Calculated properties

rev-vdW-DF2 predicts that the reaction Ru(EtCp)(dmpd)* + O* → Ru(dmpd)* + cyclo[C(CH2CH3)(O)CHCHCHCH]* on Ru(0001) precovered with 5.0 O per nm² (1.59 nm² cell, dmpd: 2,4-dimethylpentadienyl) (remark: this method missed its lab check on clean surfaces' barriers; a lower path, on which other bonds change too, may exist; DFT didn't follow the whole path; the clean surface's cell may differ in width; the clean surface's value is doubtful; it binds differently on the clean surface) has a difference in gas-referenced transition-state energy between the covered and clean surfaces (covered − clean) of 0.05 eV.
r²SCAN+rVV10 gives the reaction Ru(dmbd)(CO)2* + H2 → Ru(dmbd)(CO)2(H2) (which leaves the surface) on a-HfO2 (OH coverage 6.7 nm⁻²) after Ru(dmbd)(CO)3(g) → Ru(dmbd)(CO)2(ads) + CO(g) (cell footprint 1.19 nm²) (remark: not checked against measurements; one patch of a glass that a learned potential made; the precursor's own reaction is doubtful; the reference surface relaxed to a lower form) a reaction energy before product desorption, relative to the separated reactants of -0.06 eV, a net reaction energy with reactants and products at infinite separation of 0.95 eV and an energy cost of desorbing the volatile by-product of 1.01 eV.
PBEsol on HSE06 geometries gives the N–Pt complex (N_Si–Pt_Si) in diamond cubic Si (charge 0, spin 1/2, about C1 symmetry, nucleus: Si with 4 Si at 2.35 to 2.36 Å, 5.98 Å from the atom with the most spin) (remark: this charge is never the stable one; the isotropic part lacks core polarization) a ²⁹Si a_iso of -30.4 MHz and an anisotropic part b of the silicon-29 hyperfine interaction (where A∥ = a + 2b) of -3.66 MHz.
RPBE//rev-vdW-DF2 gives an adlayer of CH3C on Al-terminated γ-TiAl(110) (1.37 nm² cell) (remark: not checked against measurements; the surface itself rearranges) a mean energy of formation per adsorbate from CH4(g) and H2(g) at 8.8 per nm² of 2.89 eV and a mean energy of formation per adsorbate from CH4(g) and H2(g) at 9.5 per nm² of 3.01 eV.
transition-state theory on optB88-vdW//r²SCAN+rVV10 gives the reaction Ru(tmm)(CO)3 → Ru(tmm)(CO)2* + CO (Ru(tmm)(CO)3 = tricarbonyl(trimethylenemethane)ruthenium) at a full inhibitor layer of ethanol (bound by EtOH + OH* → C2H5O* + H2O; 5.6 per nm²), less one molecule per cell, on native copper oxide modeled as Cu2O(100) with 5.6 bridging OH nm⁻² (at a gas pressure of 10 Pa, in a 1.43 nm² simulation cell) (remark: not checked against measurements; with estimated vibrations) a base-10 logarithm of the per-site net rate in s⁻¹ at 150 °C, assuming no competing reactions of -23.4, a base-10 logarithm of the per-site net rate in s⁻¹ at 250 °C, assuming no competing reactions of -19.2 and a base-10 logarithm of the per-site net rate in s⁻¹ at 350 °C, assuming no competing reactions of -16.3.
r²SCAN+rVV10//rev-vdW-DF2 predicts that the reaction CH3NH* → CH3N* + H* on Si-terminated IrSi(011) (axes b < a < c) (remark: not checked against measurements) has an energy change of the surface reaction, each species adsorbed on its own of 0.84 eV.
r²SCAN with HSE06 band edges gives a S dopant on an O site (S_O) in β-Ga2O3 (4i lattice site, nearest-neighbour shell of 3 Ga atoms, mean separation 1.91 Å) (remark: a further charge may be stable) a maximum stable charge state of 6 e and a lower limit of the stable charge states of 0.00 e.
RPBE-D3//r²SCAN+rVV10 predicts that iPrOH adsorbed on amorphous SiO2 with 4.1 OH per nm² (coverage 0.69 per nm², intact) (remark: the same calculation in r2SCAN+rVV10 missed its lab check; one small patch, and a learned potential made the glass; the surface is metastable, as it has a lower form) has a binding energy to the surface (negative if bound) of -1.00 eV.
r²SCAN+rVV10 predicts that the reaction Si-CH3 + CH3OH → Si-OCH3 + CH4 of one molecule with one Si-CH3 bond in organosilicate glass (SiCOH) with CH3/Si = 2/3 (Si27C18O45H54 model) (single typical site: bond length 1.83 Å, Si under attack with 3 O and 1 C neighbors, departing C with 3 H and 1 Si neighbors and angles to the bond of 108°, 111° and 113°) (remark: this method missed its lab check on reaction energies; the glass is a bond-switching model) has a reaction energy (relative to the gas-phase molecule and pristine glass, by-product in the gas phase, negative if exothermic) of -1.25 eV.
optB88-vdW//rev-vdW-DF2 predicts that the reaction N(CH3)2* + NH3* → HN(CH3)2* + NH2* on Hf/N-terminated HfN(100) (remark: not checked against measurements; the program warned about an electronic state) has an energy change of the surface reaction, each species adsorbed on its own of 0.01 eV.
HSE06 on r²SCAN geometries predicts that an O atom (bonded to 2 In and 2 Zn; 3.91 Å from the defect) at an O vacancy holding one H (charge +1; as H on metal; the missing O was bonded to 1 In and 3 Zn; nearest metals Zn at 2.0 Å, Zn at 2.0 Å, In at 2.4 Å, Zn at 2.4 Å and Zn at 3.2 Å) in amorphous indium zinc oxide with an atomic In:Zn ratio of 1:3 (remark: such values missed their lab check; a learned potential made the glass) has a ¹⁷O quadrupolar coupling constant C_Q of 3.88 MHz.
r2SCAN meta-GGA predicts that an O atom (bonded to 4 Zn; 3.62 Å from the defect) at interstitial H (charge -1; as a hydroxyl; nearest metals Zn at 2.4 Å, Zn at 2.4 Å, Zn at 2.6 Å, Zn at 2.7 Å and In at 2.7 Å) in In-Ga-Zn oxide (amorphous, 1:3:6 metal atomic ratio) (remark: not checked against measurements; a learned potential made the glass; it may ionize in a larger cell; metals trap two of the electrons, and in HSE06 such forms are almost never as stable as charge +1; without the cell's charged background, about 0.2 eV higher per unit of positive charge; with the core hole its sign may differ) has an initial-state O 1s core-level binding energy shift relative to the O average in the defect-free film of -0.06 eV and an O 1s BE shift (initial state only, same atom, defective minus pristine) of -0.02 eV.
r2SCAN meta-GGA predicts that a-InGaZnO4 with interstitial F (charge state -1, F⁻ ion bound to one Zn at 1.96 Å and one Ga at 2.00 Å) (remark: a learned potential made the glass) has a highest local vibrational mode frequency of the defect (harmonic, frozen host) of 410 cm-1 and a net Bader charge of that fluorine atom of -0.80 e.
ωB97M-V//ωB97X-D3(BJ) gives the gas-phase dissociation AuMe(PMe3) → Au(PMe3) + CH3 (remark: not checked against measurements) a ΔE_diss(0 K) of 3.28 eV.
PBEsol + Boltzmann transport predicts that fcc-Ir(111) + 1 Si adatom/cell (102 Å² surface supercell) (remark: the same calculation in r2SCAN missed its lab check) has a drift-momentum loss fraction 1 − p on electron scattering (specular = 0) of 0.697, an excess resistivity × film thickness per surface, thick-film limit of 4.09 μΩ cm nm, a diffuse electron scattering cross section per defect of 16.5 Å² and an excess ρ·t over the clean surface for a normalized defect density of 1 nm⁻² of 0.97 μΩ cm nm.
LDA on r²SCAN+rVV10 geometries predicts that a free-standing (101) slab of monoclinic (P21/c) Hf0.5Zr0.5O2 with 5 cation layers (interleaved Hf and Zr atomic planes, adsorbate-free) (remark: not checked against measurements) has a specific surface energy (mean of both faces) of 1.95 J/m², a relative energy with the bulk monoclinic (P21/c) phase set to zero of 999.2 meV per cation and a magnitude of the vacuum potential step across the slab of 0.66 eV.